Calculated properties

[r2SCAN+rVV10] free-standing (-111) slab of monoclinic (P21/c) HfO2 with 6 cation layers, clean surface, 2×1 supercell (remark: not checked against measurements; the k-mesh can miss a band edge): electron affinity (EA) based on the bulk conduction band edge, averaged over the top and bottom surfaces = 2.73 eV
[r2SCAN+rVV10] unsupported (001) nanosheet comprising 4 cationic layers of orthorhombic Pca21-ZrO2, polarization along c, 1 OH⁻ adsorbed on the positive surface and 1 H⁺ on the negative surface per 27 Å² cell (remark: not checked against measurements; sensitive to the arrangement of H; the k-mesh can miss a band edge): EA (bulk band edge, positive polar face) = 2.50 eV, depth of the bulk conduction band minimum below the vacuum level of the negative polar face = 2.56 eV
[HSE06 on r2SCAN+rVV10 geometries] a free-standing (001) film of 8 cation layers cut from monoclinic (P21/c) Hf0.5Zr0.5O2, Hf and Zr in alternate planes, in-plane lattice relaxed, with areas as cut, bare (remark: not checked against measurements; the k-mesh can miss a band edge): χ (from bulk CBM, face with higher E_vac) = 3.26 eV, electron affinity E_vac − EC (bulk EC, lower of the two faces' vacuum levels) = 3.08 eV